DFT results

Zr2ZnN [R-3m] by DFT-PBEsol → N(E) within ~0.4 eV of EF 0.498 states/eV per atom
Sr2Ni2As2N [C2/m] by mBEEF → N(E) within ~0.4 eV of EF 0.573 states/eV per atom
Ti2Ru3Ni2Al3 [P4mm], substitutional Pd impurity at the Ni site (next to 4 Al, 4 Ni, 2 Ru and 4 Ti), 1 in 8 by DFT-PBEsol → N(E) within ~0.4 eV of EF 0.417 states/eV per atom
Sc5Fe2Cu [Fmmm], substitutional Ag impurity at the Cu site, 1 in 4 by DFT (r2SCAN) → N(E) within ~0.4 eV of EF 1.064 states/eV per atom
Hf5NbN6 [R32], substitutional Sn impurity at the Hf site (site 2 of 2), 20% Sn by WC → N(E) within ~0.4 eV of EF 0.279 states/eV per atom
V3Mo2Pd [P4/mmm], neutral Pd vacancy, 24-atom cell by DFT (r2SCAN) → N(E) within ~0.4 eV of EF 0.903 states/eV per atom
Ti3Ta3Si4 [C2] by HISS → N(E) within ~0.4 eV of EF 0.247 states/eV per atom
Mg4Pd5Au4 [P-1] by DFT (r2SCAN) → N(E) within ~0.4 eV of EF 0.329 states/eV per atom